Simulation summary

Crystal, Symmetry, Case, Theory, Remark, Result
rhombohedral cesium gallium niobium chloride Cs4GaNbCl12, R-3m, -, DFT-PBE, doubtful: it includes the strain energy of another functional's geometry, energy of formation -1.64 eV per atom
rhombohedral sodium copper iodide Na3CuI4, R-3m, pressurized to 2 GPa, DFT-r2SCAN, -, calculated band gap 2.30 eV
GeSiO4, Cmmm, at 6 GPa, DFT-PBE, -, mean electron mass 0.33 electron masses
tetragonal sodium silver fluoride NaAgF2, P4/mmm, -, PET-MAD-S 1.6 (machine-learned potential), -, elastic constant C44 11.88 GPa; Poisson's ratio (Hill average) 0.393; longitudinal speed of sound in a polycrystal 3.972 km/s; transverse speed of sound in a polycrystal 1.671 km/s; elastic Debye temperature 233.2 K